First-principles data

| compound | space group | case | functional | remark | result |
|---|---|---|---|---|---|
| RuO2 | Pa-3 | Au substituting for Ru, 1 in 16 | HSEsol | - | D(E) averaged from about 0.4 eV below to about 0.4 eV above E_F 0.239 states/eV per atom |
| TaV2Mn3 | P4/mmm | neutral manganese antisite on the vanadium site, calculated in a cell of 24 atoms | r²SCAN | doubtful: the cells may be in different spin or electronic states, so their differences needn't come from the stated change | D(E) averaged from about 0.4 eV below to about 0.4 eV above E_F 0.542 states/eV per atom; spin polarisation near the Fermi level -4.48 %; net spin magnetisation per cell 7.729 Bohr magnetons; largest atomic spin magnetic moment 3.267 Bohr magnetons |
| corundum-type diindium trioxide | - | substitutional copper impurity at the indium site, 1-in-12 replacement | AM05 | doubtful: it includes the strain energy of another functional's geometry | substitutional energy 4.00 eV |
| K2Na2ThO4 | C2/m | (001) facet, slab thickness = 7.1 Å | r²SCAN | - | valence band maximum below the vacuum level 2.76 eV |
| PdNi2Si2 | P4/mbm | neutral Ni vacancy, 30-atom cell | LDA | - | D(E) averaged from about 0.4 eV below to about 0.4 eV above E_F 0.205 states/eV per atom |
| CaPdPtGe2 | I-4m2 | Au substituting for Pd, 1 in 5 | r²SCAN | - | D(E) averaged from about 0.4 eV below to about 0.4 eV above E_F 0.424 states/eV per atom |
| SrMgBiI | R-3m | sheet, 2 layers | SCAN | - | valence band maximum below the vacuum level 5.10 eV |
| MoPd12 | Im-3 | (001) facet, slab thickness = 3.7 Å | r2SCAN+SOC | - | WF 4.68 eV |
| In3GaAl2P6 | Cm | neutral phosphorus antisite on the aluminum site (site 2 of 2), 36-atom simulation cell, with respect to the elemental phases | HSE06 | doubtful: it includes the strain energy of another functional's geometry | defect formation energy 3.47 eV |
| MgLaZn | P-62m | (10-10) facet, slab thickness = 19.1 Å | r2SCAN+SOC | doubtful: it includes the strain energy of another functional's geometry | surface energy σ 1.05 J/m2 |
| HgVO3 | P-1 | freestanding sheet, 2-layer-thick film | r2SCAN+D3(BJ) | - | calculated E_gap 2.35 eV |
| V7PbAl4C4 | P-6m2 | middle pair | PBEsol | doubtful | E(pair) − E(isolated defects) 0.229 eV |
| LaScGe2O7 | C2 | neutral O interstitial, 33-atom cell | vdW-DF-cx | - | calculated widest band gap in the vicinity of the Fermi level 3.252 eV; calculated electronic gap between occupied and empty levels 3.252 eV |
| Y2NiPd7P4 | C2 | middle pair | r²SCAN | - | D(E) averaged from about 0.4 eV below to about 0.4 eV above E_F 0.397 states/eV per atom; E(pair) − E(isolated defects) 0.097 eV |
| GdAuSn | P63mc | (10-10) facet, slab thickness = 4.0 Å | PBEsol | - | mean NN distance 2.814 angstrom; geometric slab thickness excluding atomic radii 3.133 angstrom; closest atom–atom distance 2.707 angstrom |
| TaRuCoZn | F-43m | (110) facet, slab thickness = 12.7 Å | r²SCAN | - | surface energy σ 2.68 J/m2 |